Simulation summary

## Mg3Au (0001) (P-3c1), 12.9 Å thick layer
GGA-PBE results
work function: 3.32 eV